According to PBE0-D4//rev-vdW-DF2, solid Ti(C5Me5)(C7H15N2)(Me)2 (C7H15N2 has SMILES CCN=C[N-]C(C)(C)C) (molecular crystal, space group P21/c, 4 formula units per primitive cell, hypothetical packing copied from the Zr analogue, an ordered model of a disordered crystal) (remark: the same calculation in rev-vdW-DF2 missed its lab check on differences between like compounds) has a vibrationless sublimation energy Δ_subE at 0 K of 100.2 kJ/mol, an enthalpy of sublimation at 298 K, estimated as the static sublimation energy minus 2RT of 95.3 kJ/mol and a DFT-D4 dispersion term in the electronic sublimation energy of 121.1 kJ/mol.
According to PBE0-D4//rev-vdW-DF2, solid Ga(C7H13N)(N3)H2 (C7H13N has SMILES C1CN2CCC1CC2) (molecular crystal, space group P21/c, 8 formula units per primitive cell, an ordered model of a disordered crystal) (remark: the same calculation in rev-vdW-DF2 missed its lab check on differences between like compounds) has a vibrationless sublimation energy Δ_subE at 0 K of 106.0 kJ/mol, an enthalpy of sublimation at 298 K, estimated as the static sublimation energy minus 2RT of 101.1 kJ/mol and a DFT-D4 dispersion term in the electronic sublimation energy of 87.4 kJ/mol.